r²SCAN+rVV10 run on bare RuO2(110), reaction WF6 → WF5* + F* (dissociative adsorption), 1.18 nm² cell (remark: r2SCAN+rVV10's magnetism here may be an artefact) finished: TS bond length of the W–F bond that is cleaved = 2.55 Å, lower bound on the magnitude of the imaginary frequency at the transition state = 52 cm-1